Simulation summary

PBE0-D3(BJ)/SMD//B3LYP-D4 predicts that the oxidative attack of H₂O₂ on the Ga–P bond of the Ga(OH)₂(H₂O)–PH₂ cluster model of GaP in water (no further explicit waters, etchant at 1 mol/L, multistep oxidation) (remark: this method missed its lab check; B3LYP-D4 and ωB97M-V disagree, so the saddle may be misplaced; the metal has fewer neighbors than in many solids, so may react far more easily than its film; the metal may hold too few waters; ωB97M-V's barriers on metals are below measured ones) has an effective activation Gibbs energy at 25 °C (maximum rise above the lowest preceding minimum, reactants included) of 82.6 kJ/mol and a log10 of the per-bond transition state theory rate in s⁻¹ at 25 °C in 1 M etchant of -1.7. DD-RSH-CAM gives Sn on the S site (SnS) in ordered GeSe₀.₇₅S₀.₂₅ (space group No. 2) (an ordered alloy) (remark: a further charge may be stable; a lower state may be missing) a lowest charge state that is stable of -2 e. a mean-field microkinetic model on optB88-vdW//rev-vdW-DF2 (worse than guessing on published processes) predicts that thermal ALD of Ru on Ru(10-11) from Ru(tmm)(CO)3, then O3, then H2 (doses: 10 Pa for 2 s then 100 Pa for 10 s then 100 Pa for 10 s, with 5 s purges, tmm: trimethylenemethane) (remark: this model missed its lab check; the model has no sink for the precursor's carbon, so any that stays limits growth; saturation is unsure, as dense layers rebuild the surface) has a T_min of the ALD window (scan range 50–400 °C) of 75 °C. LAK on r2SCAN geometries predicts that an O atom (of a hydroxyl; neighbours In at 2.24 Å (which has 5 O), In at 2.29 Å (6 O), In at 2.37 Å (6 O); H at 0.982 Å; 0.98 Å from the defect) at interstitial H (charge -1; as a hydroxyl; nearest metals In at 2.4 Å, In at 2.5 Å, In at 2.5 Å, In at 2.9 Å and Ga at 3.2 Å) in In-Ga-O in the amorphous phase (In:Ga at. ratio 2:1) (remark: such values missed their lab check; a learned potential made the glass; it may ionize in a larger cell; metals trap two of the electrons, and in HSE06 such forms are almost never as stable as charge +1; includes a lasting rearrangement of the glass; the sign means little, as η is near 1) has a C_Q(¹⁷O) of -4.89 MHz and an asymmetry parameter of the nuclear quadrupole interaction of 0.92. HSE06 on r2SCAN geometries gives substitutional P on the C site at the Si core of the basal 90° Shockley partial dislocation in silicon carbide (space group No. 186) (4H polytype, Burgers vector 1/3⟨1-100⟩, line along ⟨11-20⟩, glide plane (0001), core structure: glide set, with the single-period reconstruction, one defect per 12.3 Å of line) (remark: the same calculation in r2SCAN missed its lab check in Si) an Eb to the dislocation (Eb > 0 attractive), EF − E_VBM = 0.76 eV of 1.63 eV and an Eb to the dislocation (Eb > 0 attractive), EF − E_VBM = 2.61 eV of 1.63 eV. HSE06-D3(BJ)//r2SCAN+rVV10 gives the reaction Mg* + 2 F* + CH4(g) → Mg vacancy + MgF(CH3)(g) + HF(g) at a top Mg atom (originally bonded to 3 O and 3 F) on fluorinated MgO(111), with 13.1 F per nm² (1.22 nm² cell) (remark: r2SCAN+rVV10 missed its lab check on which materials etch) an overall reaction energy, normalised to the number of atoms removed of 9.04 eV. BEEF-vdW on rev-vdW-DF2 geometries gives an ordered monolayer of the thiol C6H6S (R-SH → RS* + H*, R = phenyl, H* on a surface anion) on uncovered (0001) surface of the hexagonal phase of La₂O₃ (2.99 molecules per nm², 2 per cell) (remark: this kind of calculation missed its lab check; such changes were mostly too negative; includes a rearrangement of the surface) a vacuum level shift ΔE_vac on coating, excluding band bending of 0.33 eV. rev-vdW-DF2 gives the reaction Rh(hfac)(CO)2* → Rh(CF3C(O)CC(CF3)O)(CO)2* + H* on Rh(211) precovered with 5.6 Al per nm² (1.78 nm² cell, hfac: hexafluoroacetylacetonate) (remark: this method missed its lab check on clean surfaces' barriers; the barrier may be too low, as DFT didn't follow the whole path) an apparent activation barrier, referenced to the gas-phase reactant of -3.30 eV. optB88-vdW on rev-vdW-DF2 geometries gives an ordered monolayer of the phosphonic acid C11H25O4P (R-PO(OH)2 → RPO3H* + H*, R = 11-hydroxyundecyl, H* on a surface anion) on bare rutile SnO2(110) (4.66 molecules per nm², 2 per cell) (remark: this kind of calculation missed its lab check; sensitive to the slab's thickness; such changes were mostly too negative; not every molecule is bonded to the surface; a proton has passed between the heads, so the equation gives their average form) a vacuum level shift ΔE_vac on coating, excluding band bending of -1.01 eV. HSE06+D3(BJ)//r2SCAN+rVV10 predicts that a 6-atom In cluster on monolayer 1T-HfS2 (unreacted with the surface) (remark: the same calculation in r2SCAN+rVV10 missed its lab check; a larger cell may hold a lower, longer shape; the program warned about an electronic state) has a relative energy of the upright or heaped isomer with respect to the flat-lying isomer of 0.49 eV. PBE0-D3(BJ)//ωB97X-D3(BJ) predicts that the reactant complex of the gas-phase abstraction Rh(EtCp)(chd) + OH → Rh(cyclo[C(CHCH3)CHCHCHCH])(chd) + H2O (doublet; chd: 1,3-cyclohexadiene) (remark: not checked against measurements) has a ΔH_298 with respect to the isolated reactants of -139.2 kJ/mol. rev-vdW-DF2 on r2SCAN+rVV10 geometries predicts that Sr single atom + V_S(top) + V_S(bottom), nearest pair, in free-standing 1T-HfS₂ monolayer (remark: not checked against measurements; assumes that the spin changes freely) has a permeation barrier across the sheet, referenced to the landing site of 1.84 eV. rev-vdW-DF2 predicts that CH₂OH(ads) on Cl-precovered Ir(111) with an Cl areal density of 7.8 × 10^14 cm⁻² (1.03 nm² cell) (remark: the layer rearranges into a higher form than its reference, and a lower one may exist; the search may have missed a lower arrangement of the layer) has a shortest adsorbate-to-substrate C–Ir bond distance of 2.10 Å, a shortest adsorbate-to-substrate O–Ir bond distance of 2.15 Å, a longest C–H bond in the adsorbed species of 1.10 Å, an adsorbate C–O bond length of 1.47 Å and an adsorbate O–H bond length of 1.01 Å. r2SCAN+rVV10 gives atomic N adsorbed on fluorinated rutile GeO2(110), with 5.6 terminal F and 5.6 bridging F per nm² (coverage 0.93 per nm²) (remark: at best metastable, as a reacted form is lower in r2SCAN+rVV10) a surface deformation energy of 0.00 eV, an adsorbate-surface interaction energy relative to the deformed fragments of -0.09 eV, a nonlocal correlation contribution to the adsorption energy (dispersion) of -0.06 eV and a zero-point vibrational energy difference upon adsorption of 0.01 eV. TASK on r2SCAN geometries predicts that AlAs (F-43m) with Ge on 6.25% of the As sites (1.4×10²¹ cm⁻³) (periodic array of neutral dopants, at the undoped r2SCAN lattice, no spin-orbit coupling) (remark: not checked against measurements) has a number of delocalised holes introduced per dopant of 1. B3LYP-D4/C-PCM gives the third transition state in the aqueous cleavage of the Si-O bond of SiF3-OSn(OH)3 (a cluster model of a silicate of Sn) by HF (3 further explicit waters, etchant at 1 mol/L, associative path; at this point: Si-O forms) a silicon–oxygen separation along the bond to the leaving group of 1.725 Å, an imaginary-mode frequency νi (magnitude) of 68 cm⁻¹, an incipient Si–O bond length of 3.006 Å and an angle between the incoming and leaving groups at the reaction center of 72 °. HSE06 predicts that a Si dangling bond (backed by two Si and one Ge, a centre of the Pb family) with added F near the interface of SiO₂ on Si₀.₅Ge₀.₅(001) pseudomorphic to Si (0.9 Å into the Si0.5Ge0.5 from interface 1) (remark: one site in one model; one charge is only metastable; a lower structure may be missing; the passivant doesn't stay bonded at the defect; the defect moves or rebonds away from this site; its rebonding leaves an atom further out short of a bond; its depth differs with its charge; this method missed its lab check) has a 0/-2 trap level above the Si₀.₅Ge₀.₅ valence band edge of 1.64 eV and a -1/-2 trap level above the Si₀.₅Ge₀.₅ valence band edge of 0.98 eV. r2SCAN+rVV10 predicts that one HF molecule in borosilicate glass (BSG) with 4 B atoms per 15 Si atoms (Si₃₀B₈O₇₂ cell) (at one cell's bottleneck, in a ring of 6 Si, 1 B and 7 O atoms, centred 2.13 Å from the nearest atom of the undisturbed glass, closest contact H to O 1.59 Å, at the transition state) (remark: the glass is a bond-switching model; one of the path's saddles is unconfirmed, so the barrier may be too low) has a q_Bader(molecule) of -0.05 e, a bond length of the molecule of 0.952 Å, a max. glass-atom displacement of 0.50 Å and a deformation energy of the glass of 0.30 eV. ωB97M-V/SMD//B3LYP-D4 predicts that the aqueous cleavage of the Si-C bond of Si(OH)2-CH2 in the ring Si(OH)2CH2(SiH2CH2) (a cluster model of SiC or SiCO) by acid hydrolysis with H3O⁺ (3 further explicit waters, etchant at 1 mol/L, direct path with no adduct) (remark: this method missed its lab check; probably too high, as the hydronium must stay beside the bond) has a relative electronic energy of the pre-reactive complex (separated reactants set to zero) of -35.3 kJ/mol, a relative electronic energy of the saddle point, Si-O formation, Si-C rupture and single H transfer, referenced to the infinitely separated reactants of 54.8 kJ/mol and an electronic energy of the exit-channel complex relative to the separated-reactant asymptote of -197.6 kJ/mol. PBE0-D3(BJ)//ωB97X-D3(BJ) predicts that the reactant complex of the gas-phase abstraction Ru(Me-amd)2(CO)2 + CH3 → Ru(CH3NC(CH2)NCH3)(Me-amd)(CO)2 + CH4 (doublet; Me-amd: N,N'-dimethylacetamidinate) (remark: not checked against measurements) has a ΔH_298 with respect to the isolated reactants of -5.5 kJ/mol. HSE06 on r2SCAN geometries predicts that an In atom (neighbours O at 2.12, 2.14, 2.15, 2.15 and 2.18 Å; nearest metal Ga at 2.99 Å; 4.32 Å from the defect) at an O vacancy holding one H (charge 0; as H on metal; the missing O was bonded to 1 In and 2 Ga; nearest metals Ga at 1.8 Å, In at 2.2 Å, Ga at 2.3 Å, Ga at 3.3 Å and Ga at 3.7 Å) in In-Ga-O in the amorphous phase (In:Ga at. ratio 1:2) (remark: not checked against measurements; a learned potential made the glass; this method's Ga and In couplings were 30 to 70% too small in two measured radicals; the isotropic part lacks core polarization; this form is never the stable one in HSE06) has a ¹¹⁵In Fermi contact hyperfine coupling of 168 MHz, a principal ¹¹⁵In hyperfine coupling constant of least magnitude of 163 MHz, a ¹¹⁵In HFCC (intermediate-magnitude principal component) of 163 MHz and a ¹¹⁵In hyperfine coupling tensor principal component (largest in magnitude) of 176 MHz. DD-r2SCAN predicts that Pd on the Al site (PdAl) in wurtzite aluminum nitride (space group No. 186) (net spin 1 μB at charge -2 and 0 μB at charge -3) (remark: such values missed their lab check) has a Franck–Condon shift dFC in charge state -2, from the geometry of charge state -3 of 0.92 eV, a Huang–Rhys S of the final charge state -2 after a vertical transition at the geometry of charge state -3 of 39, an effective phonon energy ħΩ in charge state -2, along the -2/-3 configuration coordinate of 19 meV, a Franck–Condon shift dFC in charge state -3, from the geometry of charge state -2 of 0.90 eV, a Huang–Rhys S of the final charge state -3 after a vertical transition at the geometry of charge state -2 of 34 and an effective phonon energy ħΩ in charge state -3, along the -2/-3 configuration coordinate of 22 meV. ωB97M-V//ωB97X-D3(BJ) gives the gas-phase ion-pair formation e⁻ + Co(CO)2(NO)(SMe2) → Co(CO)2(SMe2)⁺ + NO⁻ + e⁻ (remark: not checked against measurements; spin-contaminated) a thermodynamic threshold (T = 0 K) of 7.44 eV. LAK on r2SCAN geometries gives an In atom (bonded to 5 O at 2.02 to 2.28 Å) in amorphous In-Ga oxide (In:Ga = 3:1) (defect-free, quenched sample 8) (remark: such values missed their lab check, which had only other elements; a learned potential made the glass) a ¹¹⁵In nuclear quadrupole coupling constant (C_Q) of -252 MHz. LAK ΔSCF on r2SCAN geometries gives an O atom (neighbours Ga at 1.87 Å (which has 4 O), Ga at 1.92 Å (5 O), Ga at 2.01 Å (5 O)) in In-Ga-O in the amorphous phase (In:Ga at. ratio 1:1) (defect-free, quenched sample 7) (remark: not checked against measurements; a learned potential made the glass) a XPS chemical shift ΔEb of the O 1s level relative to its mean in the defect-free film of 0.47 eV. RPBE//r2SCAN+rVV10 gives the etch step (*Ge)(*Si)GeCl2 + Cl(g) → (*Ge)GeCl3 + *Si• (Cl• breaking the Ge-Si back bond, from the Ge side; once the site has reacted with 1 Cl2) on Si₀.₅Ge₀.₅(100)-(2×1) surface, each dimer atom capped by one Cl (at a site where one Ge atom starts bonded to Cl at 2.18, Cl at 2.27, Si at 2.44, Ge at 2.53 Å, 1.22 nm² cell) (remark: r2SCAN+rVV10 missed its lab check on barriers; includes the strain of a crowded layer; one random arrangement of the alloy; semilocal DFT tends to lower or remove radicals' barriers; the path was followed in a higher electronic state; the saddle may be that of another motion; without the halogen atom's spin-orbit coupling) an ETS − E_separated reactants of 0.39 eV. HSE06 ΔSCF on r2SCAN+rVV10 geometries predicts that a Si atom (in F3Si; bonded to 3 F, and to O of the surface) of reacted SiF4 (split into F3Si (on O) and F (on In)) on clean bixbyite In₂O₃(111) surface (coverage 0.56 per nm²) (remark: not checked against measurements; other products may be lower) has a Si 2p3/2 binding energy shift relative to Si bonded to 4 F in gas-phase SiF₄ of -2.93 eV. HSE06 gives Se on the F site (SeF) in sellaite (magnesium fluoride) (with the pure elements as reservoirs) (remark: not checked against measurements) a formation energy (EF = Eg/2) of 8.19 eV, a favoured charge state with the Fermi energy at the middle of the band gap of 0.00 e, a defect formation energy of the +4 charge state for EF at the valence band edge of -2.73 eV, a defect formation energy of the +3 charge state for EF at the valence band edge of -1.75 eV, a defect formation energy of the +2 charge state for EF at the valence band edge of 1.12 eV and a defect formation energy of the +1 charge state for EF at the valence band edge of 4.36 eV. HSE06 on r2SCAN geometries predicts that an In atom (bonded to 5 O; 2.84 Å from the defect) at an O vacancy holding one H (charge +1; as H on metal; the missing O was bonded to 3 In and 1 Zn; nearest metals Zn at 1.9 Å, In at 2.1 Å, In at 2.2 Å, In at 2.8 Å and Zn at 3.0 Å) in In-Ga-Zn oxide (amorphous, 5:1:3 metal atomic ratio) (remark: such values missed their lab check, which had only other elements; a learned potential made the glass) has a ¹¹⁵In nuclear quadrupole coupling constant (C_Q) of -357 MHz. PBEsol ΔSCF on r2SCAN+rVV10 geometries predicts that an N atom (in C4H12N2Zr; bonded to 2 C and Zr) of the adsorbed product of the step O-H* + O-Zr(NMe2)3* → (O)2Zr(NMe2)2* + HNMe2 (earlier: Zr(NMe2)4 binds at O-H and loses NMe2 as HNMe2) on hydroxylated monoclinic HfO₂ (-111) facet with 2.3 terminal OH and 2.3 μ-OH groups per nm² (coverage 0.76 per nm²) (remark: its lab check passed, but had no case like this; the product may have lower forms) has a N 1s binding energy (referenced to the vacuum level of the adsorbate-free surface, calibrated to one measured line) of 402.76 eV. ωB97M-V//ωB97X-D3(BJ) predicts that the gas-phase abstraction TaH3Cp2 + O → TaH2Cp2 + OH (remark: this method missed its lab check on transition metals' reaction enthalpies; strong spin-orbit coupling is left out) has a ΔH of reaction at 298 K of -170.7 kJ/mol, a Gibbs free energy of reaction at 100 °C and 1 bar of -181.9 kJ/mol, a Gibbs free energy of reaction at 200 °C and 1 bar of -184.9 kJ/mol, a Gibbs free energy of reaction at 300 °C and 1 bar of -187.9 kJ/mol and a Gibbs free energy of reaction at 400 °C and 1 bar of -190.8 kJ/mol. r2SCAN gives an excess oxygen atom in a-W₆₄B₂₀N₁₆ (in one cell, at the highest saddle of the easiest endless path, with nearby atoms W 1.97, W 2.03, W 2.18 Å away) (remark: a learned potential made the glass) an O Bader charge of -1.16 e, an approximate partial atomic volume of oxygen of 8.5 Å^3 and a greatest distance moved by a host atom (one of the tungsten atoms) of 0.60 Å.